First-principles data

dried amorphous SiO$_{2}$ surface exposing strained Si sites (free OH density 1.4 nm⁻²), reaction O-H* + SnCl4 → O-SnCl3* + HCl, A = 1.45 nm² per cell
functional: r2SCAN+rVV10
remark: one patch of a glass that a learned potential made; the slab has a lower form
Bader charge of the reacting O atom at the transition state: -1.43 e
Bader charge of the reacting H atom at the transition state: 0.50 e
Bader charge of the reacting Sn atom at the transition state: 2.19 e
Bader charge of the reacting Cl atom at the transition state: -0.52 e